Simulation summary

Q: What does r2SCAN meta-GGA give for Ge-doped ZnO (P63mc, 6.25% of Zn sites substituted, 2.6×10²¹ cm⁻³) (periodically repeated neutral dopants, lattice constants fixed at the undoped r2SCAN values, no SOC) (remark: not checked against measurements)?
A: The doping-induced shift of the lowest sublevel of the split valence band edge is -0.451 eV, the Bloch spectral weight of the lowest level of the split VBM is 9 %, the energy shift upon doping of the second-lowest component of the split valence band maximum is 0.144 eV and the spectral weight (SW) of the second lowest of the levels split from the top of the valence band is 63 %.

Task: estimate the r2SCAN meta-GGA result for the C-C pair (interstitial C) in Mo [Im-3m] (108-site supercell, 2.86 Å apart, sharing 2 host neighbours, each C beside 6 Mo) (remark: not checked against measurements; the interaction reaches far, so further shells and periodic images may matter).
Answer: binding energy (positive for attraction) 0.365 eV

Task: estimate the r2SCAN meta-GGA result for tantalum [No. 229] (under (110)[1-11] shear, all other stress components relaxed).
Answer: d(Ta–Ta) (most elongated Ta–Ta bond, shear strain γ = 0%) 3.303 Å, d(Ta–Ta) (most elongated Ta–Ta bond, shear strain γ = 1.4%) 3.324 Å, d(Ta–Ta) (most elongated Ta–Ta bond, shear strain γ = 3.5%) 3.357 Å, d(Ta–Ta) (most elongated Ta–Ta bond, shear strain γ = 7%) 3.412 Å, d(Ta–Ta) (most elongated Ta–Ta bond, shear strain γ = 10.5%) 3.465 Å and d(Ta–Ta) (most elongated Ta–Ta bond, shear strain γ = 11.4%) 3.475 Å

Q: What does HSE06 on r2SCAN+rVV10 geometries give for wurtzite AlN with Sc on 8.33% of the cation sites ((0001) film at -2% biaxial strain, one quasi-random Al44Sc4N48 cell) (remark: this method missed its lab check)?
A: The calculated E_gap (counting any defect levels) is 5.8 eV.